Q: What does HSE06 on r²SCAN+rVV10 geometries give for a free-standing (100) film of 6 cation layers cut from non-polar orthorhombic (Pbcn) Hf0.5Zr0.5O2 (indexed on a 4.9 × 5.7 × 5.2 Å cell, Hf and Zr in alternate planes, at +1.5% biaxial strain, bare) (remark: this method missed its lab check; the k-mesh can miss a band edge)?
A: The depth of the bulk valence band maximum below the average of the two surface vacuum levels is 8.72 eV.

Task: estimate the r²SCAN+rVV10 result for a free-standing (-111) film of 6 cation layers cut from monoclinic (P21/c) ZrO2 (bare, doped with 2 N for O and 1 O vacancy per 44 Å² cell, dopants in the middle layers) (remark: not checked against measurements; the k-mesh can miss a band edge).
Answer: IE (higher-E_vac face) 6.87 eV, ionization potential (IP) at the face with the lower vacuum level 6.64 eV, E_EA on the high-vacuum-level side of the film 3.74 eV, EA (lower-vacuum-level face) 3.50 eV and calculated E_gap (counting any surface states) 3.14 eV

Q: What does HSE06 on r²SCAN+rVV10 geometries give for a free-standing (101) film of 6 cation layers cut from polar orthorhombic (Pmn21) HfO2 (indexed on a 3.4 × 5.1 × 3.8 Å cell, with 1 × (F⁻ added on the positive face and O replaced by F on the negative face) per 26 Å² cell) (remark: this method missed its lab check; it may have no barrier to the lower form; only metastable; the k-mesh can miss a band edge)?
A: The ionization energy (IE) from the bulk VBM at the face with positive polarization charge is 8.00 eV and the ionisation potential from the bulk valence band maximum at the negatively polarised face is 7.91 eV.